Relaxed structures from a DFT study of Mg on Ga's site near the interface of amorphous Al2O3 on amorphous InGaZnO4

They can include metastable forms and reference structures, such as a clean host or a free molecule. Learned potentials proposed many of the starting structures, and made any amorphous part.

A periodic cell (Al52Ga19In20MgO158Zn20, charge +1), relaxed in r2SCAN:
270
Lattice="11 0 0 0 11 0 0 0 25.6374" pbc="T T T"
Mg 8.198 3.704 0.011
O 7.614 9.438 0.2
O 0.317 9.973 0.276
In 2.636 3.981 0.431
Zn 6.847 0.148 0.633
O 5.793 7.168 0.631
Zn 3.501 0.595 0.665
O 9.745 4.514 1.011
In 3.693 7.569 1.021
In 9.45 9.064 1.047
Ga 5.721 5.278 1.068
O 1.508 7.79 1.125
O 5.757 3.194 1.153
O 3.871 5.433 1.25
In 0.214 6.178 1.301
Zn 0.138 3.032 1.512
O 10.905 1.163 1.605
O 3.391 9.85 1.554
O 2.933 2.214 1.654
Zn 1.533 9.662 1.835
O 8.512 4.4 1.87
O 1.136 4.467 2.253
O 5.802 0.229 2.355
Ga 5.918 2.072 2.537
O 9.694 7.369 2.513
O 8.845 10.379 2.562
O 6.372 5.593 2.898
Ga 10.334 0.291 3.111
O 4.344 7.75 3.056
O 7.546 1.866 3.342
Zn 8.444 5.885 3.25
Ga 2.908 2.068 3.47
O 0.437 9.744 3.46
In 4.31 9.909 3.466
O 1.11 6.724 3.634
Zn 8.904 2.983 3.748
O 4.728 2.622 3.881
Ga 10.779 7.972 3.943
Zn 5.071 4.659 4.014
Ga 1.463 4.887 4.028
O 2.903 0.364 4.095
In 7.413 10.847 4.112
Zn 2.928 7.144 4.221
In 6.018 7.322 4.333
O 10.197 1.48 4.504
O 1.758 3.036 4.495
O 9.553 4.551 4.471
O 6.021 9.382 4.539
O 3.308 5.224 4.593
O 7.935 6.84 5.028
Zn 1.631 10.211 5.031
O 2.973 8.838 5.115
O 6.333 4.109 5.476
O 8.778 10.098 5.55
Ga 5.615 2.42 5.623
Zn 0.12 3.076 5.704
O 10.647 8.109 5.728
O 6.624 0.948 5.83
O 0.937 5.004 5.923
In 8.332 4.948 6.111
O 5.086 6.825 6.178
In 2.796 4.093 6.446
In 9.789 0.616 6.51
O 4.065 2.329 6.62
In 8.7 8.259 6.636
O 0.858 10.782 6.726
Zn 0.305 6.586 6.784
In 3.886 8.329 6.931
O 9.623 2.725 6.981
Zn 2.641 0.967 7.16
O 1.431 2.6 7.235
O 4.163 10.439 7.289
O 9.428 6.32 7.445
Zn 5.658 5.501 7.506
O 1.749 7.732 7.615
In 6.374 10.839 7.598
O 7.037 8.822 7.797
O 7.373 4.496 7.898
Ga 0.826 9.342 7.923
O 8.426 0.454 8.142
O 4.037 4.518 8.05
In 8.06 2.586 8.547
O 6.055 1.884 8.598
Ga 4.396 2.732 8.61
O 10.115 9.057 8.595
In 0.241 3.088 8.887
O 4.187 8.355 9.037
O 3.307 1.192 9.127
Zn 8.541 5.546 9.111
Ga 3.885 10.254 9.194
O 5.917 6.163 9.371
O 1.963 9.799 9.356
O 10.945 1.101 9.473
Zn 2.274 7.618 9.589
O 9.428 3.826 9.668
In 6.3 8.206 9.691
O 5.706 10.414 9.776
O 1.727 3.915 10.041
In 9.339 10.96 10.01
Zn 1.628 0.527 10.149
Ga 10.003 7.923 10.13
O 8.325 7.113 10.251
O 4.549 3.425 10.42
Ga 4.704 5.294 10.431
O 0.499 6.932 10.361
Zn 6.099 1.249 10.55
O 8.041 1.538 10.579
O 3.206 6.425 10.785
Ga 2.887 3.006 11.242
O 9.777 9.393 11.289
In 1.214 5.345 11.621
O 2.166 1.4 11.723
In 9.162 2.848 11.773
O 3.367 9.368 11.842
Zn 7.526 6.302 11.996
Ga 4.218 7.528 12
O 5.884 8.508 11.955
O 5.433 5.947 12.087
O 5.199 1.227 12.229
O 10.947 3.682 12.247
O 8.093 4.544 12.394
Zn 4.962 10.34 12.43
O 2.843 4.249 12.56
O 10.099 1.056 12.742
Ga 0.917 1.248 13.059
Ga 9.79 8.953 13.093
O 8.291 7.772 13.207
Ga 2.267 9.113 13.333
O 0.527 8.267 13.406
Zn 4.343 4.906 13.478
O 3.238 7.351 13.517
O 0.586 5.605 13.649
Ga 5.912 2.032 13.687
O 7.772 2.178 13.736
Ga 6.679 8.443 13.776
O 1.496 10.735 13.927
O 5.862 3.831 14.031
Al 0.047 3.989 14.046
Al 7.73 4.064 14.057
O 6.223 10.194 14.066
O 0.977 2.513 14.338
Al 0.634 6.981 14.65
O 9.473 9.941 14.587
In 9.286 1.069 14.789
O 9.423 3.793 14.829
O 7.454 5.581 15.036
O 3.104 9.233 15.109
O 5.729 7.608 15.223
Al 3.632 7.508 15.334
O 5.299 1.448 15.374
O 4.117 5.697 15.361
O 10.187 7.228 15.601
O 1.96 6.777 15.748
Al 1.925 10.421 15.672
Al 6.159 10.926 15.674
O 3.055 3.399 15.837
Al 5.819 5.681 15.84
Al 9.811 8.967 16.043
Al 1.392 2.513 16.087
O 0.647 4.26 16.104
Al 2.433 5.048 16.087
Al 8.63 6.481 16.057
O 7.804 0.295 16.219
O 2.224 0.987 16.315
Al 4.575 2.751 16.423
O 8.175 8.242 16.356
O 0.441 9.645 16.39
O 10.518 1.865 16.467
Al 9.814 3.57 16.664
O 5.731 4.09 16.79
O 5.513 9.745 16.8
Al 6.502 8.216 16.931
O 8.064 2.782 17.218
O 8.916 5.129 17.192
O 3.951 7.654 17.289
O 6.649 6.383 17.369
Al 7.28 4.29 17.622
O 2.695 10.136 17.694
Al 7.875 1.133 17.776
Al 4.168 9.302 17.843
O 4.259 1.903 17.927
O 2.509 5.208 17.855
O 1.516 2.567 18.068
Al 0.955 9.555 18.107
Al 2.598 1.025 18.151
Al 2.731 6.867 18.34
O 10.289 3.496 18.516
Al 10.863 1.778 18.646
Al 1.151 4.294 18.637
O 1.359 7.919 18.591
O 10.176 9.066 18.603
O 6.463 0.513 18.658
O 6.754 8.491 18.71
O 0.844 0.197 18.834
O 9.3 0.798 18.756
O 0.106 5.716 18.943
Al 7.203 6.78 19.138
O 7.471 4.676 19.339
Al 9.448 5.016 19.254
Al 10.68 7.411 19.314
O 8.93 6.796 19.357
Al 5.061 1.458 19.463
O 4.548 9.311 19.618
Al 9.456 10.291 19.662
Al 6.371 9.941 19.79
O 3.314 0.815 19.891
O 3.483 6.725 19.94
O 1.918 4.225 20.315
O 5.952 6.354 20.325
O 5.917 2.757 20.433
O 0.43 1.916 20.463
O 7.974 10.168 20.523
Al 0.95 0.195 20.723
Al 6.12 4.584 20.74
Al 4.86 7.737 20.723
O 2.001 9.723 20.83
O 5.533 0.289 20.892
O 9.745 4.695 21.019
Al 2.969 5.459 21.044
Al 3.712 10.37 20.974
O 0.067 7.436 21.052
O 10.415 10.371 21.093
Al 1.343 2.99 21.454
O 6.221 8.729 21.453
O 4.388 4.551 21.632
Al 6.532 1.578 21.751
Al 1.637 8.156 21.765
Al 0.11 5.736 21.869
O 3.637 8.346 21.955
O 8.207 2.163 22.095
O 1.893 6.322 22.134
Al 7.604 9.564 22.139
Al 8.742 3.913 22.23
O 7.165 4.769 22.251
O 2.733 2.384 22.426
O 0.993 0.43 22.543
O 0.614 4.035 22.621
O 3.844 10.897 22.797
Al 4.155 3.306 22.865
Al 10.598 10.207 22.862
O 7.018 0.066 23.033
O 9.071 9.011 22.997
O 5.62 2.324 23.117
Al 2.453 0.848 23.313
O 10.092 5.914 23.332
O 0.754 8.836 23.295
O 5.077 6.521 23.491
Al 6.573 5.732 23.636
Al 4.176 7.971 23.575
Al 5.351 10.834 23.735
Al 8.604 1.58 23.776
Al 9.386 7.426 23.807
O 9.251 3.451 23.93
O 9.945 0.46 24.14
Al 10.976 4.134 24.24
O 7.667 7.067 24.187
O 5.419 9.126 24.24
O 4.04 3.417 24.629
O 2.879 8.101 24.731
O 2.079 0.641 24.985
Al 5.691 2.631 25.011
O 6.57 4.601 25.019
Al 1.097 8.44 25.023
Al 6.624 8.176 25.137
O 5.173 0.798 25.236
O 7.533 1.866 25.208
O 0.422 2.653 25.221
O 1.044 5.161 25.264
O 10.311 7.665 25.329
Al 0.325 0.824 25.42

A periodic cell (Al52Ga19In20MgO158Zn20, charge -1), relaxed in r2SCAN:
270
Lattice="11 0 0 0 11 0 0 0 25.6374" pbc="T T T"
O 7.608 9.476 0.197
O 0.269 9.947 0.2
Mg 8.256 3.576 0.486
In 2.61 3.976 0.487
Zn 7.016 0.249 0.729
Zn 3.586 0.546 0.679
O 5.704 7.225 0.652
Ga 5.731 5.331 1.036
In 3.571 7.548 1.092
In 9.432 9.097 1.077
O 6.007 3.214 1.196
In 0.005 6.162 1.218
O 1.395 7.771 1.154
O 9.213 5.081 1.314
O 3.885 5.402 1.316
O 3.195 2.229 1.647
Zn 0.015 3.016 1.622
O 3.31 9.839 1.611
O 0.575 0.95 1.726
O 9.275 2.318 1.913
Zn 1.411 9.822 1.871
O 1.088 4.486 2.176
O 5.79 0.279 2.375
O 8.689 10.62 2.416
Ga 5.718 2.11 2.571
O 9.591 7.566 2.557
Ga 10.135 0.68 2.833
O 6.418 5.588 2.853
Zn 8.489 5.821 2.978
O 4.274 7.713 3.106
Ga 2.807 2.043 3.422
O 0.281 9.788 3.458
In 4.228 9.898 3.511
Zn 8.771 2.952 3.663
O 0.986 6.723 3.707
O 7.086 2.111 3.847
O 4.556 2.729 3.9
Zn 4.977 4.729 3.939
Ga 1.355 4.892 3.989
Ga 10.707 8.062 3.963
In 7.335 10.923 4.144
O 2.89 0.402 4.195
Zn 2.811 7.161 4.251
In 6.016 7.337 4.297
O 1.615 3.023 4.373
O 9.371 4.582 4.364
O 10.07 1.482 4.521
O 5.972 9.402 4.504
O 3.202 5.231 4.581
Zn 1.482 10.243 4.942
O 7.897 6.921 5.041
O 2.871 8.872 5.118
Ga 5.713 2.451 5.484
O 6.148 4.272 5.534
O 8.69 10.058 5.509
Zn 0.086 2.98 5.654
O 10.629 8.145 5.784
O 0.856 4.922 5.918
O 6.58 0.923 5.963
In 8.233 5.036 6.012
O 5.04 6.856 6.138
In 2.787 4.054 6.386
In 9.75 0.543 6.452
O 4.142 2.347 6.59
In 8.646 8.252 6.618
Zn 0.257 6.544 6.72
O 0.805 10.76 6.714
In 3.826 8.315 6.908
Zn 2.725 0.932 7.046
O 9.719 2.628 7.057
O 1.486 2.526 7.166
O 4.132 10.409 7.292
Zn 5.612 5.411 7.372
O 9.384 6.317 7.424
O 1.72 7.68 7.605
In 6.34 10.825 7.667
O 7.393 4.429 7.826
O 7.027 8.825 7.835
Ga 0.787 9.294 7.857
O 8.425 0.415 8.137
O 3.978 4.515 8.054
In 8.071 2.547 8.514
Ga 4.391 2.706 8.549
O 10.099 9.048 8.62
O 6.058 1.873 8.658
In 0.229 3.038 8.782
O 4.159 8.332 9.028
O 3.299 1.17 9.102
Zn 8.516 5.505 9.052
Ga 3.845 10.229 9.194
O 5.902 6.119 9.267
O 1.923 9.768 9.323
O 10.92 1.136 9.592
Zn 2.234 7.609 9.57
O 9.425 3.805 9.654
In 6.265 8.149 9.661
O 5.654 10.391 9.824
O 1.677 3.881 10.004
In 9.34 10.91 9.975
Zn 1.627 0.517 10.104
Ga 9.97 7.889 10.121
O 8.3 7.061 10.237
Ga 4.662 5.273 10.312
O 4.523 3.405 10.382
O 0.472 6.914 10.372
Zn 6.093 1.267 10.559
O 8.049 1.491 10.589
O 3.182 6.403 10.752
Ga 2.865 2.99 11.187
O 9.749 9.357 11.293
In 1.193 5.311 11.585
O 2.183 1.375 11.701
In 9.201 2.827 11.708
O 3.374 9.343 11.82
O 5.423 5.911 12
Zn 7.516 6.256 11.962
Ga 4.212 7.491 11.965
O 5.886 8.471 11.955
O 5.208 1.21 12.243
O 10.963 3.654 12.256
O 8.12 4.513 12.385
Zn 5 10.313 12.357
O 2.832 4.225 12.527
O 10.12 1.052 12.767
Ga 0.942 1.248 13.04
Ga 9.795 8.925 13.088
O 8.3 7.735 13.208
Ga 2.292 9.11 13.322
Zn 4.354 4.879 13.418
O 0.549 8.267 13.407
O 3.263 7.341 13.506
O 0.587 5.598 13.629
Ga 5.926 2.02 13.69
O 7.778 2.163 13.765
Ga 6.689 8.425 13.758
O 1.534 10.737 13.921
O 5.873 3.828 14.015
Al 0.073 3.975 14.044
Al 7.759 4.039 14.045
O 6.253 10.179 14.058
O 1.014 2.503 14.335
Al 0.66 6.969 14.634
O 9.494 9.922 14.582
In 9.315 1.06 14.78
O 9.449 3.782 14.831
O 7.479 5.563 15.024
O 3.123 9.22 15.106
O 5.749 7.593 15.216
O 4.139 5.683 15.341
Al 3.657 7.495 15.322
O 5.325 1.435 15.383
O 10.217 7.223 15.595
O 1.985 6.764 15.733
Al 1.957 10.423 15.663
Al 6.196 10.914 15.666
O 3.087 3.391 15.842
Al 5.842 5.668 15.818
Al 8.656 6.474 16.039
Al 9.841 8.961 16.039
Al 1.42 2.509 16.085
O 0.679 4.257 16.085
Al 2.463 5.041 16.085
O 7.84 0.29 16.218
O 2.258 0.986 16.32
Al 4.607 2.744 16.424
O 8.203 8.231 16.354
O 0.469 9.654 16.386
O 10.549 1.863 16.465
Al 9.839 3.566 16.661
O 5.762 4.083 16.778
O 5.541 9.734 16.79
Al 6.527 8.203 16.927
O 8.09 2.787 17.229
O 8.942 5.129 17.181
O 3.974 7.649 17.291
O 6.667 6.374 17.358
Al 7.303 4.302 17.621
O 2.735 10.143 17.699
Al 7.912 1.133 17.774
Al 4.202 9.296 17.849
O 4.301 1.918 17.94
O 2.535 5.207 17.857
O 1.55 2.576 18.067
Al 0.99 9.569 18.103
Al 2.639 1.038 18.159
Al 2.756 6.866 18.349
O 10.323 3.502 18.503
O 6.496 0.517 18.64
Al 1.174 4.3 18.648
O 1.386 7.927 18.564
O 10.209 9.085 18.601
Al 10.898 1.787 18.655
O 6.768 8.487 18.704
O 0.882 0.206 18.835
O 9.336 0.805 18.76
O 0.128 5.73 18.907
Al 7.22 6.773 19.142
Al 9.472 5.023 19.247
O 7.494 4.712 19.332
O 8.955 6.812 19.342
Al 10.708 7.422 19.294
Al 5.123 1.488 19.481
O 4.569 9.322 19.627
Al 9.494 10.301 19.677
Al 6.396 9.948 19.793
O 3.341 0.857 19.899
O 3.482 6.732 19.959
O 1.912 4.244 20.343
O 5.962 6.363 20.33
O 0.47 1.928 20.459
O 5.992 2.78 20.455
O 8.004 10.167 20.516
Al 0.995 0.207 20.729
Al 6.167 4.602 20.788
Al 4.87 7.744 20.754
O 2.058 9.743 20.834
O 5.574 0.324 20.87
O 9.793 4.686 20.98
O 0.117 7.463 21.018
Al 3.765 10.425 20.968
Al 2.976 5.471 21.076
O 10.455 10.395 21.105
O 6.235 8.746 21.443
Al 1.336 3.008 21.488
O 4.402 4.562 21.645
Al 6.609 1.622 21.823
Al 1.667 8.178 21.783
Al 0.09 5.773 21.851
O 3.64 8.305 21.997
Al 7.604 9.6 22.145
O 8.263 2.304 22.226
O 1.87 6.31 22.162
O 7.197 4.85 22.294
Al 8.858 4.149 22.4
O 1.044 0.467 22.535
O 2.738 2.451 22.485
O 0.549 4.028 22.656
O 3.895 10.931 22.772
Al 4.179 3.361 22.932
Al 10.626 10.253 22.892
O 6.978 0.076 22.99
O 9.077 9.073 23
O 5.644 2.388 23.135
O 9.842 5.95 23.131
Al 2.508 0.867 23.306
O 0.779 8.861 23.286
O 5.04 6.479 23.535
Al 4.154 7.939 23.632
Al 6.575 5.755 23.706
Al 9.299 7.463 23.789
Al 5.372 10.846 23.773
Al 8.753 1.759 23.872
O 9.34 3.526 24.121
O 10.039 0.554 24.165
O 7.593 7.154 24.2
Al 0.078 4 24.33
O 5.373 9.136 24.255
O 4.088 3.462 24.698
O 2.839 8.064 24.769
O 2.18 0.594 24.969
Al 5.786 2.668 25.029
Al 1.051 8.416 25.039
O 6.632 4.62 25.074
O 7.562 1.876 25.195
O 1.024 5.179 25.226
Al 6.578 8.234 25.193
O 5.227 0.828 25.252
O 10.272 7.665 25.263
O 0.551 2.624 25.357
Al 0.475 0.787 25.487

A periodic cell (Al52Ga19In20MgO158Zn20, charge -1), relaxed in r2SCAN:
270
Lattice="11 0 0 0 11 0 0 0 25.6374" pbc="T T T"
O 7.585 9.499 0.23
O 0.271 9.95 0.231
Mg 8.251 3.651 0.449
In 2.577 3.972 0.492
O 5.693 7.219 0.64
Zn 6.991 0.297 0.669
Zn 3.569 0.569 0.675
Ga 5.714 5.325 1.045
In 3.57 7.535 1.079
In 9.417 9.106 1.075
O 5.968 3.238 1.193
In 10.968 6.163 1.211
O 1.391 7.764 1.15
O 9.104 5.236 1.266
O 3.861 5.403 1.309
O 3.157 2.237 1.643
O 3.347 9.841 1.591
Zn 10.984 2.953 1.653
O 0.546 0.97 1.756
O 9.183 2.441 1.767
Zn 1.459 9.743 1.848
O 1.022 4.476 2.189
O 5.852 0.299 2.361
O 8.794 10.607 2.482
Ga 5.798 2.128 2.582
O 9.633 7.606 2.579
O 6.399 5.587 2.864
Ga 10.338 0.433 3.018
Zn 8.491 5.828 3.006
O 4.29 7.722 3.091
Ga 2.843 2.046 3.425
O 0.381 9.796 3.503
In 4.286 9.9 3.479
Zn 8.847 2.904 3.562
O 1.03 6.737 3.722
O 7.135 2.12 3.877
O 4.594 2.715 3.894
Zn 4.991 4.714 3.956
Ga 1.364 4.893 3.983
Ga 10.743 8.053 3.985
In 7.383 10.931 4.137
O 2.937 0.389 4.165
Zn 2.856 7.155 4.262
In 6.034 7.329 4.285
O 1.661 3.025 4.394
O 9.384 4.537 4.355
O 10.131 1.465 4.537
O 6.03 9.393 4.465
O 3.217 5.226 4.578
O 7.927 6.895 5.016
Zn 1.595 10.242 5.01
O 2.94 8.861 5.133
Ga 5.732 2.434 5.491
O 8.74 10.065 5.515
O 6.156 4.258 5.552
Zn 0.094 2.992 5.653
O 10.657 8.149 5.799
O 0.864 4.921 5.912
O 6.583 0.895 5.959
In 8.252 5.001 6
O 5.073 6.853 6.136
In 2.797 4.038 6.373
In 9.779 0.545 6.492
O 4.154 2.333 6.593
In 8.658 8.242 6.604
Zn 0.275 6.538 6.731
O 0.837 10.757 6.736
In 3.864 8.303 6.931
Zn 2.736 0.937 7.091
O 9.726 2.631 7.062
O 1.491 2.527 7.176
O 4.142 10.403 7.315
Zn 5.628 5.398 7.369
O 9.395 6.312 7.413
O 1.74 7.675 7.614
In 6.35 10.822 7.676
O 7.411 4.429 7.827
O 7.037 8.816 7.823
Ga 0.804 9.286 7.875
O 3.984 4.512 8.043
O 8.432 0.414 8.155
In 8.081 2.551 8.525
Ga 4.404 2.713 8.552
O 10.113 9.049 8.626
O 6.068 1.876 8.661
In 0.239 3.044 8.791
Zn 8.53 5.511 9.047
O 4.18 8.326 9.049
O 3.315 1.172 9.12
Ga 3.859 10.222 9.217
O 5.913 6.114 9.267
O 1.939 9.762 9.341
O 10.934 1.126 9.57
Zn 2.243 7.601 9.578
O 9.437 3.81 9.662
In 6.288 8.145 9.662
O 5.676 10.389 9.829
O 1.684 3.887 10.012
In 9.348 10.922 9.997
Zn 1.636 0.514 10.113
Ga 9.979 7.896 10.128
O 8.309 7.065 10.238
Ga 4.676 5.279 10.322
O 4.531 3.413 10.384
O 0.478 6.915 10.378
Zn 6.1 1.27 10.562
O 8.055 1.503 10.597
O 3.19 6.404 10.762
Ga 2.875 2.995 11.191
O 9.753 9.361 11.301
In 1.198 5.314 11.595
O 2.182 1.384 11.705
In 9.2 2.841 11.72
O 3.384 9.356 11.821
O 5.43 5.92 12.007
Zn 7.522 6.269 11.97
Ga 4.219 7.501 11.967
O 5.894 8.477 11.961
O 5.211 1.218 12.244
O 10.965 3.662 12.266
O 8.121 4.525 12.391
Zn 5.01 10.32 12.367
O 2.837 4.227 12.534
O 10.119 1.056 12.763
Ga 0.94 1.258 13.043
Ga 9.798 8.935 13.099
O 8.304 7.744 13.216
Ga 2.296 9.121 13.323
Zn 4.355 4.889 13.424
O 0.552 8.278 13.411
O 3.266 7.354 13.507
O 0.586 5.61 13.634
Ga 5.926 2.029 13.691
O 7.78 2.173 13.765
Ga 6.692 8.434 13.766
O 1.536 10.748 13.921
O 5.873 3.836 14.017
Al 0.072 3.988 14.056
Al 7.755 4.051 14.05
O 6.256 10.189 14.062
O 1.004 2.508 14.341
Al 0.658 6.982 14.638
O 9.493 9.933 14.591
In 9.315 1.07 14.783
O 9.444 3.794 14.835
O 7.474 5.578 15.025
O 3.125 9.233 15.107
O 5.745 7.605 15.22
O 4.136 5.696 15.342
Al 3.656 7.508 15.324
O 5.322 1.446 15.383
O 10.215 7.236 15.601
O 1.984 6.777 15.735
Al 1.957 10.435 15.665
Al 6.193 10.925 15.669
O 3.083 3.404 15.842
Al 5.838 5.682 15.822
Al 8.652 6.487 16.04
Al 1.417 2.522 16.089
O 0.675 4.27 16.08
Al 2.46 5.054 16.087
Al 9.839 8.974 16.053
O 7.836 0.303 16.221
O 2.254 0.999 16.321
Al 4.603 2.756 16.424
O 8.197 8.243 16.356
O 0.47 9.667 16.386
O 10.542 1.876 16.471
Al 9.829 3.577 16.664
O 5.757 4.096 16.778
O 5.535 9.746 16.791
Al 6.523 8.216 16.931
O 8.082 2.8 17.231
O 8.934 5.143 17.181
O 3.968 7.661 17.294
O 6.66 6.387 17.361
Al 7.296 4.316 17.625
O 2.73 10.156 17.7
Al 7.902 1.147 17.776
Al 4.197 9.309 17.85
O 4.295 1.933 17.94
O 2.528 5.221 17.858
O 1.544 2.591 18.067
Al 0.987 9.585 18.104
Al 2.634 1.053 18.16
Al 2.748 6.88 18.351
O 10.316 3.517 18.502
O 6.486 0.529 18.64
Al 1.165 4.315 18.65
O 1.379 7.942 18.564
O 10.198 9.099 18.59
Al 10.888 1.8 18.651
O 6.76 8.5 18.707
O 0.874 0.222 18.833
O 9.327 0.817 18.76
O 0.118 5.746 18.9
Al 7.212 6.786 19.146
Al 9.464 5.038 19.247
O 7.488 4.728 19.334
O 8.947 6.827 19.343
Al 10.699 7.437 19.29
Al 5.115 1.502 19.483
O 4.559 9.335 19.627
Al 9.481 10.312 19.674
Al 6.384 9.962 19.794
O 3.334 0.871 19.898
O 3.47 6.748 19.963
O 1.895 4.263 20.346
O 5.95 6.376 20.329
O 0.456 1.944 20.455
O 5.987 2.795 20.453
O 7.992 10.18 20.515
Al 0.978 0.224 20.728
Al 6.156 4.615 20.791
Al 4.859 7.757 20.759
O 2.041 9.763 20.83
O 5.565 0.338 20.872
O 9.79 4.698 20.977
O 0.107 7.481 21.015
Al 3.751 10.438 20.967
Al 2.962 5.487 21.079
O 10.441 10.407 21.102
O 6.223 8.759 21.445
Al 1.316 3.025 21.488
O 4.386 4.571 21.64
Al 6.601 1.641 21.827
Al 1.653 8.198 21.78
Al 0.078 5.792 21.853
O 3.625 8.334 21.992
Al 7.589 9.617 22.145
O 8.256 2.326 22.235
O 1.857 6.33 22.165
O 7.187 4.87 22.294
Al 8.853 4.18 22.407
O 1.019 0.487 22.535
O 2.714 2.461 22.485
O 0.537 4.047 22.662
O 3.872 10.948 22.769
Al 4.155 3.372 22.928
Al 10.61 10.273 22.892
O 6.961 0.089 22.99
O 9.062 9.095 23.003
O 5.62 2.402 23.126
O 9.81 5.972 23.113
Al 2.484 0.878 23.312
O 0.766 8.883 23.284
O 5.023 6.504 23.504
Al 4.141 7.964 23.626
Al 6.553 5.779 23.7
Al 9.278 7.481 23.786
Al 5.351 10.866 23.765
Al 8.746 1.784 23.881
O 9.341 3.546 24.131
O 10.024 0.565 24.184
O 7.573 7.179 24.199
Al 0.084 3.99 24.34
O 5.36 9.156 24.261
O 4.059 3.475 24.691
O 2.825 8.072 24.764
O 2.159 0.576 24.971
Al 5.764 2.698 25.019
Al 1.038 8.421 25.03
O 6.598 4.632 25.057
O 5.203 0.849 25.243
O 7.524 1.911 25.164
O 1 5.192 25.232
Al 6.564 8.255 25.203
O 10.262 7.689 25.252
O 0.58 2.623 25.361
Al 0.46 0.788 25.513
